Computed values

Crystal  Case  Theory  Remark  Isotropic hyperfine parameter a for ²⁷Al [MHz]  ²⁷Al dipolar hyperfine coupling b (A_∥ = a_iso + 2b) [MHz]
aluminum nitride (AlN)  Vac_{N}–Li_{Al}, charge -2, spin 1/2, about Cs symmetry, nucleus: Al with 3 N at 1.92 to 1.96 Å, 2.99 Å from the atom with the most spin, mean of 2 alike  r2SCAN on HSE06 geometries  the isotropic part lacks core polarization  78.0  14.2